{"formula": "Li2MgHgSb2", "sg": "P-4m2", "xc": "PET-OMAD-S (machine-learned potential)", "remark": "without LO-TO splitting", "highest phonon wavenumber at q = 0 (without LO–TO splitting) [cm⁻¹]": 306}
{"formula": "CdZn4O5", "sg": "C2/m", "xc": "r2SCAN+D3(BJ)", "calculated band gap E_g [eV]": 1.08}
{"formula": "RuWCN", "sg": "Pmn21", "xc": "DFT-PBEsol", "average DOS within approximately ±0.2 eV of the Fermi level [states/eV per atom]": 0.415}
{"formula": "tetragonal Mg3Ag2In", "sg": "P4/mmm", "xc": "DFT-HSE06", "remark": "doubtful: it relaxed to a cell whose proportions differ from the given one's by over 8%", "calculated band gap E_g [eV]": 0.00}
{"formula": "YRu2Ga2C", "sg": "P4/mmm", "xc": "DFT-r2SCAN", "ρ [g cm⁻³]": 8.038, "mean nearest-neighbour distance [Å]": 2.282, "lattice parameter a [Å]": 4.074, "unit-cell edge length c [Å]": 5.508, "avg. NN distance at the Ru site (2 neighbors) [Å]": 2.037}
{"formula": "tetragonal CaNi4GeP2", "sg": "P4/mmm", "xc": "DFT-PBEsol", "bulk modulus B [GPa]": 145}
{"formula": "tetragonal LaLiBi2", "sg": "P4/nmm", "xc": "WC", "remark": "doubtful", "average DOS within approximately ±0.2 eV of the Fermi level [states/eV per atom]": 0.287}
{"formula": "rhombohedral La2PtAl3", "sg": "R-3m", "case": "under an applied pressure of 1 GPa", "xc": "DFT-PBEsol", "remark": "without LO-TO splitting", "highest phonon wavenumber at q = 0 (without LO–TO splitting) [cm⁻¹]": 326}
{"formula": "rhombohedral Sr4As2HBr", "sg": "R-3m", "xc": "DFT-PBEsol", "bulk modulus B [GPa]": 26}
{"formula": "triclinic Ag2TaAsO6", "sg": "P-1", "xc": "GW (G₀W₀@r2SCAN)", "calculated band gap E_g [eV]": 3.57}
{"formula": "rhombohedral Zr2WV3", "sg": "R-3m", "xc": "vdW-DF2", "average DOS within approximately ±0.2 eV of the Fermi level [states/eV per atom]": 1.746}
{"formula": "Ca2ZnF6", "sg": "P-3m1", "xc": "DFT-r2SCAN", "E_f [eV/atom]": -3.55}
{"formula": "tetragonal BiSbNb2O8", "sg": "I-4", "xc": "PBE0", "calculated band gap E_g [eV]": 3.94}
{"formula": "orthorhombic ordered Mg0.75Zn0.25O", "sg": "Pmmm", "case": "(001) biaxial strain, ε = +1.2%", "xc": "DFT-PBEsol", "frequency of the lowest Γ-point optical mode (negative values denote imaginary frequencies) [cm⁻¹]": 151.9, "average lattice thermal conductivity at 300 K [W/(m K)]": 15.45, "mean phonon thermal conductivity κ_ph at 300 K, excluding phonon-isotope scattering [W/(m K)]": 15.87}
{"formula": "hexagonal NbS", "sg": "P-6m2", "xc": "DFT-PBEsol", "remark": "without LO-TO splitting", "highest phonon wavenumber at q = 0 (without LO–TO splitting) [cm⁻¹]": 375}
{"formula": "cubic Cs2KAlH6", "sg": "Fm-3m", "xc": "PET-OMAD-S (machine-learned potential)", "bulk modulus B [GPa]": 22}